GFN1-xTB (tight binding) predicts that Ga3AlIn2N6 (space group No. 157) has a shear modulus (VRH average) of 41.72 GPa, an E_VRH of 108.5 GPa, an elastic modulus C11 of 149.4 GPa, an elastic modulus C12 of 62.28 GPa, an elastic modulus C13 of 54.59 GPa and an elastic modulus C33 of 177.2 GPa.